| Compound | Case | Functional | Remark | Result |
|---|---|---|---|---|
| alpha-germanium | substitutional Zr dopant (ZrGe), atoms exchanged with reservoirs of the pure elements | HSE06 | an unsure finite-size correction; a hybrid suits this metal reservoir poorly; not checked against measurements | E_form (EF at midgap) 1.63 eV; defect charge state q (EF at midgap) 0.00 e; defect formation energy of the 0 charge state for EF at the valence band edge 1.63 eV |
| isolated ZnO(11-20) slab of 10 cation planes built from the P6_3mc wurtzite phase | surface substitution 3 O → 2 N, coverage 1 per 29 Å² on each side | r2SCAN+rVV10 | not checked against measurements | cation interlayer distance d_1,2, counted from the surface and averaged over the two sides of the slab 1.531 angstrom; cation interlayer distance d_2,3, counted from the surface and averaged over the two sides of the slab 1.438 angstrom; cation interlayer distance d_3,4, counted from the surface and averaged over the two sides of the slab 1.676 angstrom; cation interlayer distance d_4,5, counted from the surface and averaged over the two sides of the slab 1.586 angstrom; cation interlayer distance d_5,6, counted from the surface and averaged over the two sides of the slab 1.635 angstrom |